Calculated properties

compound  system  method  remark  infrared intensity (per cell, summed over both in-plane directions) [km/mol]
(101) surface of α-cristobalite SiO2 with 4.9 NH2 groups per nm²  band of the rock of NH2 bonded to Si (mixed with the Si-N stretch of NH2 bonded to Si; motion of the slab's own bonds; 8 modes per cell) at the reacting site before the step N-H* + HfCl4 → N-HfCl3* + HCl, 1.6 nm² per periodic cell  PBEsol  not checked against measurements; one of several forms of this termination; rough, from few k-points  490
Cl/Si(001)-(2×1)  band of the Si-Cl stretch of Cl bonded to Si (mixed with the Si-Si stretch of Si bonded to three Cl and Si; one mode per cell) at the reacting site after the step SiCl2(g) + Cl* → SiCl3* (at a surface Si atom), 2.4 nm² per periodic cell  PBEsol  not checked against measurements; the product may have lower forms; rough, from few k-points  150